Formula	Symmetry	System	Method	Remark	E$_{form}$ [eV]
IrLiNa$_{2}$Cl$_{6}$	#146	neutral H interstitial, 40 atoms per supercell, pure elements as reference	PBEsol	-	1.03
Pt$_{5}$MnP	#123	neutral N interstitial, 28 atoms per supercell, pure elements as reference	WC	doubtful: it includes the strain energy of another functional's geometry	1.95